MACE-MPA-0 (machine-learned potential) predicts that tetragonal Al4Au8BaSn4Sr3 (space group I4mm) has an E_f of -0.6 eV per atom.

DFT-HSE06 predicts that Mg4ZnSSe4 (space group P1) has an E_f of -1.3 eV per atom.